Computed values

| formula | space group | case | method | remark | EFS(CO dissociation, adjacent fragments, r²SCAN) [eV] |
|---|---|---|---|---|---|
| Mg2Ir5ZnB2 | #127 | (1 1 0) slab | r²SCAN | on (110), next to Ir | -0.83 |